## Ni3Si (Pm-3m), interstitial Cl, under 1 bar each of HCl and H2, if no compound forms
PBEsol on rescaled r2SCAN geometries results
remark: not checked against measurements; the small cell strains the interstitial, raising its energy
common logarithm of the equilibrium Cl-to-host atom ratio in solid solution at 100 °C: -101.1
common logarithm of the equilibrium Cl-to-host atom ratio in solid solution at 400 °C: -57.9
common logarithm of the equilibrium Cl-to-host atom ratio in solid solution at 800 °C: -37.8